Computed values

Within DFT (PBEsol), the (100) Mo$_{2}$CoS$_{4}$ surface [C2/m, no. 12] (5.5 Å film) is found to have a surface energy of 2.75 J/m². The (110) surface of chalcopyrite CuAlS2 [I-42d] (5.6 Å film) was studied in PET-OMAD-S (machine-learned potential), where its surface energy equals 0.54 J/m². Within rigid-ion Morse (force field), the (010) surface of MgZnO2 [C2/m] (7.6 Å film) is found to have a surface energy of 1.98 J/m². Within DFT (PBE), the (001) face-centered cubic Pt surface (9.9 Å film) is found to have a surface energy of 1.86 J/m². Measurements on Pt (Fm-3m) find a mean surface energy of 2.28 J/m² (polycrystal). the (110) Ti$_{2}$NbN$_{3}$ surface [I4/mmm, no. 139] (4.3 Å film) was studied in DFT (PBEsol), where its surface energy equals 1.45 J/m². the (001) NiFe surface [C2/m, no. 12] (12.8 Å film) was studied in DFT (PBEsol), where its surface energy equals 2.76 J/m². the (11-20) SnCdSeTe surface [R3m, no. 160] (4.3 Å film) was studied in r²SCAN+SOC (remark: doubtful: it includes the strain energy of another functional's geometry), where its surface energy equals 0.12 J/m². Within DFT (PBEsol), the (11-20) surface of ZrTi2 [P-6m2] (4.7 Å film) is found to have a surface energy of 1.83 J/m². Within DFT (PBE), the (100) ordered W$_{0.5}$Mo$_{1.5}$N surface [Imm2, no. 44] (8.4 Å film) is found to have a surface energy of 2.02 J/m². the (110) InSb-I surface (13.9 Å film) was studied in DFT (PBEsol), where its surface energy equals 0.45 J/m². Within DFT (r2SCAN), the (010) surface of Al2O3 [Pnnm] (9.7 Å film) (remark: doubtful: it includes the strain energy of another functional's geometry) is found to have a surface energy of 1.83 J/m². In the lab, Al2O3 (phase not stated) shows a mean surface energy of 0.905 J/m² (face). the (010) orthorhombic WP$_{2}$ surface (22.3 Å film) was studied in revPBE (remark: doubtful: it includes the strain energy of another functional's geometry), where its surface energy equals 1.30 J/m². Within PBE+D3, the (11-20) α-Li$_{3}$N surface (12.6 Å film) (remark: doubtful: it includes the strain energy of another functional's geometry) is found to have a surface energy of 1.15 J/m². Within rSCAN, the (110) face of hawleyite (CdS) (4.2 Å film) (remark: doubtful: it includes the strain energy of another functional's geometry) is found to have a surface energy of 0.38 J/m². Within PET-OMat-S+D3(BJ) (machine-learned potential), the (10-10) hexagonal CdTe surface (8.1 Å film) is found to have a surface energy of 0.32 J/m². the (010) BaNCSCl surface [P2$_{1}$/m, no. 11] (9.3 Å film) was studied in DFT (PBE), where its surface energy equals 0.22 J/m². Within rigid-ion Morse (force field), the (100) ordered Ge$_{0.5}$Si$_{0.5}$O$_{2}$ surface [P-42$_{1}$m, no. 113] (4.4 Å film) is found to have a surface energy of 1.19 J/m². the (110) ordered Hf$_{0.5}$Ti$_{0.5}$Si surface [P2$_{1}$/m, no. 11] (15.1 Å film) was studied in PW91 (remark: doubtful: it includes the strain energy of another functional's geometry), where its surface energy equals 2.12 J/m². Within EAM (force field), the (110) FeCoNi$_{2}$ surface [Pmmm, no. 47] (4.0 Å film) is found to have a surface energy of 1.73 J/m². the (10-10) Sc$_{2}$InAl$_{3}$N$_{6}$ surface [P31m, no. 157] (14.8 Å film) was studied in DFT (PBEsol), where its surface energy equals 1.44 J/m². The (010) surface of MgSiP2 [Pna21] (4.0 Å film) was studied in DFT (PBEsol), where its surface energy equals 0.72 J/m². Within DFT (r2SCAN), the (010) CdV$_{2}$O$_{6}$ surface [C2/m, no. 12] (7.2 Å film) is found to have a surface energy of 0.61 J/m². the (100) VIr$_{3}$ surface [I4/mmm, no. 139] (9.5 Å film) was studied in DFT (PBEsol), where its surface energy equals 3.48 J/m². the (100) Hf$_{3}$C$_{2}$N surface [C2/m, no. 12] (20.5 Å film) was studied in PET-MAD-S 1.6 (machine-learned potential), where its surface energy equals 1.66 J/m². Within DFT (PBEsol), the (100) FeSbAs surface [Pmn2$_{1}$, no. 31] (4.5 Å film) (remark: doubtful) is found to have a surface energy of 1.30 J/m². Within SevenNet-0 (machine-learned potential), the (100) ordered W$_{0.5}$Mo$_{0.5}$ surface [Cmmm, no. 65] (7.9 Å film) is found to have a surface energy of 4.49 J/m². Within DFT-LDA, the (001) surface of cubic KBH4 [F-43m] (10.0 Å film) is found to have a surface energy of 0.18 J/m². the (11-20) PbSnSTe surface [R3m, no. 160] (4.3 Å film) was studied in r²SCAN+rVV10 (remark: doubtful: it includes the strain energy of another functional's geometry), where its surface energy equals 0.28 J/m². The (110) surface of rutile HfO2 [P42/mnm] (6.8 Å film) was studied in DFT-LDA, where its surface energy equals 1.11 J/m². Within DFT (PBEsol), the (11-20) surface of ScInO3 [R3c] (10.8 Å film) is found to have a surface energy of 1.44 J/m². Within MACE-MPA-0+D3(BJ) (machine-learned potential), the (11-20) delafossite CuInO$_{2}$ surface (10.1 Å film) is found to have a surface energy of 1.11 J/m². the (100) ordered PtGe$_{0.5}$Si$_{0.5}$ surface [Pmn2$_{1}$, no. 31] (7.2 Å film) was studied in DFT (PBE) (remark: doubtful: it includes the strain energy of another functional's geometry), where its surface energy equals 1.27 J/m².